Formula, Case, Functional, Remark, Passivation reaction energy (negative if exothermic) exchanging atoms with orthorhombic S8 and H2 molecules (Fermi level at mid-gap of GaAs) [eV], "Passivation energy ΔE_pass with H2S as precursor and 1/2 H2 as by-product (negative = exothermic), EF at midgap of GaAs [eV]"
Ga dangling bond (backed by two As and one O) with added SH near the interface of Al2O3 on Ga-terminated GaAs(001), "0.7 Å inside GaAs from interface 1, the cation-terminated top GaAs (001) surface capped by Al2O3", DFT-r2SCAN, "one site in one model; the site was built around H, so may be tight; a lower structure may be missing; the passivant also bonds to other atoms; not checked against measurements", -0.98, -0.70